Simulation summary

- Fe₃Ni₃AlSb in Amm2: SevenNet-l3i5 (machine-learned potential) bulk modulus 159 GPa
- Pt2Ni2GeSi3 in Pm: GGA-PBEsol formation energy -0.58 eV per atom
- WO2, sheet: GGA-PBE mean distance to the nearest neighbour 2.051 Å, height between the outermost atoms 2.474 Å, lattice constant a 2.834 Å, mean distance from the O site to its 3 nearest neighbours 2.051 Å
- CdZnO₂ in P3m1, -1% uniaxial deformation along [0001]: GGA-PBEsol lattice constant a 3.398 Å, lattice constant c 11.14 Å, density 6.252 g/cm³, mean distance to the nearest neighbour 2.038 Å, shortest distance from O to its first shell of neighbours 1.941 Å, longest distance from O to its first shell of neighbours 2.201 Å